Calculated properties

## NbPBr (space group P-6m2), -1.5% biaxial strain in the (0001) plane
GGA-PBE results
electronic density of states near the Fermi level (within about 0.4 eV): 0.642 states/eV per atom

## W3MoSe7Te (space group P3m1, No. 156), +2% uniaxial strain along [1-100]
PBE0@PBE results
calculated band-gap energy: 1.8 eV